amorphous phase of In-Ga-Zn-O with 1:2:1 cation stoichiometry, O atom (neighbours Ga at 1.92 Å (which has 4 O), Zn at 1.99 Å (4 O), Ga at 2.06 Å (3 O), In at 2.39 Å (6 O); 3.6 Å from the defect) at an O vacancy (charge 0; the missing O was bonded to 3 Ga; nearest metals Ga at 1.6 Å, Ga at 1.8 Å, Ga at 2.4 Å, Zn at 2.7 Å and Ga at 3.5 Å) by r²SCAN with a full core hole (remark: such values missed their lab check; a learned potential made the glass) → O K-edge NEXAFS onset shift referenced to the same atom without the defect 0.25 eV, centre-of-gravity shift of the O K-edge absorption spectrum with respect to the same atom in the defect-free cell -0.22 eV
a-HfO₂ with a surface OH coverage of 6.7 per nm², reaction [C5H7O2]* + Hf(NEtMe)4 → NEtMe* + [C5H7O2]Hf(NEtMe)3* (Hf(NEtMe)4 = tetrakis(ethylmethylamido)hafnium) at a full inhibitor layer of acetylacetone (enol) (bound by Hacac + OH* → C5H7O2* + H2O; 3.3 per nm²), A = 1.19 nm² per cell by r²SCAN+rVV10 (remark: not checked against measurements; a higher saddle may lie on the way; an unconfirmed saddle; crowded by its periodic images; one patch of a glass that a learned potential made) → energy barrier with respect to the adsorbed state 2.41 eV
pristine C54-TiSi₂(001), reaction MoO2Cl2 → MoO2Cl* + Cl* at a full inhibitor layer of ethanol (bound by EtOH → C2H5O* + H*; 5.1 per nm²), 1.57 nm² supercell, gas pressure 10 Pa by transition-state theory on rev-vdW-DF2//r²SCAN+rVV10 (remark: not checked against measurements; from a constrained structure, not a true saddle; the product can fall back, so it assumes a further step that takes 1 s; the slab has a lower form; the top may be a constrained point on the way into the layer; with estimated vibrations) → log10 of the net turnover frequency in s⁻¹ at 250 °C, neglecting competing reactions -3.0, log10 of the net turnover frequency in s⁻¹ at 400 °C, neglecting competing reactions -5.4, log10 of the net turnover frequency in s⁻¹ at 550 °C, neglecting competing reactions -7.0
surface reaction RuO₄_ads → RuO₃_ads + O_ads on Ru(0001) with 7.9 × 10¹⁴ cm⁻² of preadsorbed CO, in-plane cell area 1.02 nm² by RPBE//rev-vdW-DF2 (remark: a bond is so stretched that an adsorbate may be little more than its pieces; an adsorbed state may be short-lived; it may split as it lands; a ligand has nearly left the adsorbed molecule; the top lies below the separated reactants or products) → intrinsic activation energy of the surface step, from the adsorbed reactant -0.09 eV
isomerization of the cyclic adsorbate cyclo[CH(O)CHCHCHCH]* to ring-opened CHCHCHCH(CH)O* on Mo(111) by optB88-vdW//rev-vdW-DF2 (remark: not checked against measurements) → reaction energy E_rxn, non-interacting separate adsorbates -0.02 eV
O-site N dopant in amorphous InGaZnO (In/Ga/Zn = 5/1/3), ½N₂ and ½O₂ reservoirs, electron chemical potential at the CBM, O site with Ga/Zn/In bonds of 1.79/1.88/2.10 Å in the defect-free cell by HISS (remark: a learned potential made the glass; not checked against measurements, and a related check on crystals missed; one site in one model) → E^f (q = +1) 5.25 eV, E^f (q = -1) 4.77 eV
reaction Ir(C2H4)2Cp(g) + 41/4 O2(g) → Ir(s) + 9 CO2(g) + 4 H2(g) + 5/2 H2O(g) by ωB97M-V with measured sublimation enthalpies (remark: this method missed its lab check) → 298 K reaction enthalpy -44.25 eV
P2O5-SiO2 glass with an atomic ratio Si:P of 8:1 (model composition Si₃₂P₄O₇₄), reaction P-O + NH3 → P-NH2 + H-O of one molecule with one P-O bond, one bond selected for low ETS, r = 1.58 Å, CN(attacked P) = 4 O, CN(leaving O) = 2 P, θ(P–O–P) = 132° by r²SCAN+rVV10 (remark: this method missed its lab check on reaction energies; the glass is a bond-switching model) → reaction energy ΔE referenced to the isolated molecule and the bare glass, negative if favorable -0.21 eV
amorphous phase of In-Ga-Zn-O with 3:1:1 cation stoichiometry, O atom (bonded to 1 In and 3 Zn at 1.96 to 2.14 Å), quenched, defect-free, sample ID 4 by r²SCAN with semicore states (remark: such values missed their lab check; a learned potential made the glass) → ¹⁷O quadrupole coupling constant (C_Q) 3.45 MHz
low-density amorphous structure of InGaZnO₄ at 5.53 grams per cubic centimetre, In atom (bonded to 5 O; 2.64 Å from the defect) at interstitial H (charge -1; as a hydroxyl; nearest metals Zn at 2.4 Å, In at 2.5 Å, In at 2.5 Å, In at 2.6 Å and Ga at 2.9 Å) by r2SCAN meta-GGA (remark: such values missed their lab check, which had only other elements; a learned potential made the glass; it may ionize in a larger cell; metals trap two of the electrons, and in HSE06 such forms are almost never as stable as charge +1) → ¹¹⁵In C_Q 343 MHz, EFG asymmetry parameter η 0.05
RhAl (space group Pm-3m), freestanding nanowire (growth direction [110], diameter 1.2 nm), 36 atoms per unit cell, composition Al₁₈Rh₁₈, T = 300 K, transport along the wire axis by PBEsol + non-self-consistent spin-orbit coupling on rescaled r²SCAN geometries (remark: not checked against measurements; a slightly lower magnetic state may exist) → ballistic conductance at E − EF = -0.2 eV 6.60 G₀, ballistic conductance at E − EF = -0.1 eV 8.39 G₀, ballistic conductance at E − EF = +0.1 eV 9.17 G₀, ballistic conductance at E − EF = +0.2 eV 6.61 G₀
oxygen interstitial in a-Ga₂O₃, charge -2, as an oxide ion, with O bonded to Ga at 1.97 Å, Ga at 2.02 Å, Ga at 2.03 Å, Ga at 2.12 Å by r2SCAN meta-GGA (remark: a learned potential made the glass) → harmonic wavenumber of the highest localised defect vibration (host immobilised) 539 cm^-1, AIM charge q(O) of that atom -1.33 e